Simulation summary

Formula & Space group & Theory & Remark & Formation energy per atom [eV per atom] & experiment \\
\hline
Hf$_{5}$Ta$_{3}$V$_{4}$ & I4mm & PET-OMat-S (machine-learned potential) & - & 0.12 & - \\
CaWO4 & I41/a & optB88-vdW & - & -3.02 & formation enthalpy -1645.2 kJ/mol (single crystal, 298 K) \\
B2PSb & Pmc21 & PBEsol & - & 0.05 & - \\
Li$_{9}$NSe$_{3}$ & Pm$\bar{3}$m & r2SCAN & - & -1.16 & - \\
InGa3N3As & P3m1 & BEEF-vdW & - & -0.04 & - \\
Sc$_{2}$InGaN$_{4}$ & R$\bar{3}$m & r2SCAN & - & -1.10 & - \\
BaMgCu & P4/nmm & WC & doubtful: it relaxed to a cell whose proportions differ from the given one's by over 8% & 0.01 & - \\
Ga4As3Sb & P3m1 & PBEsol+D3(BJ) & - & -0.18 & - \\
CsRb$_{3}$Tl$_{2}$In$_{2}$Te$_{4}$ & Pm & HSE06 & - & -0.69 & - \\
TaMoRh$_{6}$ & P$\bar{6}$m2 & AM05 & doubtful: it includes the strain energy of another functional's geometry & -0.44 & - \\
MgHfRhGa & F$\bar{4}$3m & LDA & - & -0.55 & - \\
A15 Mo$_{3}$Sn & Pm$\bar{3}$n & LDA & - & 0.01 & - \\